DFT results

Compound & Case & Theory & Remark & Result \\
\hline
a-(HfO2)0.87(TiO2)0.13 & - & r2SCAN with HSE06's shift & a learned potential made the glass & calculated Tauc gap 4.258 eV; refractive index at 633 nm 2.143 \\
amorphous Hf85Ba15 oxide & - & r2SCAN+rVV10 & a learned potential made the glass & electronic dielectric constant 4.11; static dielectric constant 19.2 \\
a-Sc40O60 (at.%) & - & r2SCAN+rVV10 & a learned potential made the glass & density 3.82 g/cm³ \\
amorphous Ni50W33B17 & - & r2SCAN & a learned potential made the glass; not converged & thermopower at 300 K 2.2 μV/K \\
a-(ZrO2)0.77(TiO2)0.23 & - & r2SCAN+rVV10 & a learned potential made the glass; this method failed its lab check; its conductivities tend to be low & Allen-Feldman thermal conductivity (600 K) 1.29 W/(m K) \\
a-(Ga2O3)0.482(In2O3)0.227(Al2O3)0.109(ZnO)0.182 & - & r2SCAN+rVV10 & a learned potential made the glass & density 5.413 g/cm³; Young's modulus 113.070 GPa; mean coordination of the cations 4.725; mean bond length 1.961 Å; formation energy -2.056 eV/atom \\
a-(SnO2)0.8(ZrO2)0.14(ZnO)0.06 & - & r2SCAN+rVV10 & a learned potential made the glass & harmonic heat capacity (500 K) 0.458 J/(g K); harmonic heat capacity (600 K) 0.474 J/(g K) \\
amorphous Y39Hf38La23 oxynitride with 45% N & - & r2SCAN+rVV10 & a learned potential made the glass & density 6.921 g/cm³; Young's modulus 102.241 GPa; mean coordination of the cations 5.542; mean bond length 2.283 Å; formation energy -2.768 eV/atom \\
a-(Al2O3)0.62(Y2O3)0.38 & - & r2SCAN+rVV10 & a learned potential made the glass; this method failed its lab check; its conductivities tend to be low & Allen-Feldman thermal conductivity (100 K) 0.467 W/(m K); Allen-Feldman thermal conductivity (150 K) 0.679 W/(m K); Allen-Feldman thermal conductivity (200 K) 0.835 W/(m K); Allen-Feldman thermal conductivity (250 K) 0.949 W/(m K); Allen-Feldman thermal conductivity (400 K) 1.14 W/(m K); Allen-Feldman thermal conductivity (500 K) 1.20 W/(m K) \\
a-La40O60 (at.%) & iron dopant on a lanthanum site & HSE06 & this method failed its lab check; a learned potential made the glass & standard deviation over sites of the transition level above valence band (+1/0) 0.20 eV; standard deviation over sites of the transition level above valence band (0/-1) 0.16 eV; standard deviation over sites of the transition level above valence band (-1/-2) 0.18 eV \\
amorphous SiO2-Al2O3-CaO (molar ratio 75.7:18.3:5.9) & - & r2SCAN & a learned potential made the glass & static dielectric constant 4.789 \\
a-Ag21Sb7S72 (at.%) & - & r2SCAN+rVV10 & a learned potential made the glass & harmonic heat capacity (100 K) 0.277 J/(g K); harmonic heat capacity (150 K) 0.342 J/(g K); harmonic heat capacity (200 K) 0.380 J/(g K); harmonic heat capacity (250 K) 0.403 J/(g K); harmonic heat capacity (300 K) 0.418 J/(g K); harmonic heat capacity (400 K) 0.434 J/(g K) \\